| Formula | Symmetry | Theory | Result |
|---|---|---|---|
| CeIn2GaBr6 | P2_1/c, No. 14 | r2SCAN+U | other spins edge below the valence band top 0.33 eV; other spins edge above the conduction band bottom 0.82 eV |
| C8H14Cl2N2O2Pd | P-1, No. 2 | r2SCAN+rVV10 | nearest neighbours (H–C) 1.09 Å; nearest neighbours (N–C) 1.28 Å; nearest neighbours (C–O) 1.33 Å; nearest neighbours (N–Pd) 2.00 Å; nearest neighbours (Pd–Cl) 2.31 Å |
| C14H8O2N2Br2 | P-1, No. 2 | r2SCAN+rVV10 | formation energy -0.13 eV per atom |
| ScHf2Zn9 | R-3m, No. 166 | DFT (r2SCAN) | site moments (Sc) 0.17 μB; site moments (Hf) 0.41 μB |
| SrLaSn6 | R-3m, No. 166 | DFT (r2SCAN) | unscreened plasma energy of free electrons 4.41 eV; least unscreened plasma energy over polarisations 3.59 eV; lowest plasmon 12.77 eV; plasmonic quality −ε1/ε2 at 633 nm 0.70; sunlight absorbed by an opaque piece 27 %; daylight through a 10 nm film 20 % |
| PdZr6Cl15 | Im-3m, No. 229 | r2SCAN+rVV10 | nearest neighbours (Zr–Cl) 2.56 Å; nearest neighbours (Pd–Zr) 2.57 Å |
| Y3In3USe8 | R-3m | r2SCAN+rVV10 | electron effective mass 9.20 electron masses |
| Mn2PdPt9 | P4/mmm | DFT (r2SCAN) | nearest neighbours (Mn–Pt) 2.74 Å; nearest neighbours (Pt–Pt) 2.76 Å; nearest neighbours (Pd–Pt) 2.77 Å |